According to HSE06 hybrid DFT, In6PSb5 (C222) (0.5 GPa) has a volume of 33.0 Å³/atom. According to rVV10, Pb2CdI6 (P-31m) (6 GPa) (remark: without LO-TO splitting) has a highest zone-center phonon frequency of 138 cm-1. According to GGA-PBEsol, HfTiCSb (P-6m2) (on the lattice of HfZrCSb) has a resistivity from phonons at 300 K (in the basal plane) of 24.02 μΩ cm, a resistivity from phonons at 300 K (along c) of 64.60 μΩ cm, an electron-phonon coupling constant λ of 0.603 and an electrons' mean free path at 300 K of 4.115 nm. At the HSE06 hybrid DFT level, ε-tantalum nitride (P-62m) (-0.8% (0001) biaxial strain) shows a density of states within about 0.2 eV of the Fermi level of 0.065 states/eV per atom, an energy relative to the unstrained cell of 3.407 meV/atom and a mean in-plane stress, positive in tension of -6.109 GPa. At the PET-OMat-S (machine-learned potential) level, Ta3Cr5 (P4/mmm) (remark: without LO-TO splitting) shows a highest zone-center phonon frequency of 329 cm-1. According to GGA-PBEsol, Ta2Pd3RhAl2 (I4mm) has a formation energy of -0.67 eV/atom. According to PET-OMat-S (machine-learned potential), ZrPtCoZn (I-4m2) has a shear modulus (Hill average) of 31.52 GPa, a Young's modulus (Hill average) of 88.60 GPa, a Poisson's ratio (Hill average) of 0.405, a longitudinal speed of sound in a polycrystal of 4.250 km/s, a transverse speed of sound in a polycrystal of 1.696 km/s and an elastic Debye temperature of 229.2 K. At the r2SCAN meta-GGA level, V2RhC (R3m) shows a calculated band gap of 0.00 eV.